Calculated properties

Q: What does HISS give for Zr$_{2}$InN MAX phase (+0.8% biaxial strain in the (0001) plane)?
A: The calculated band gap is 0.00 eV.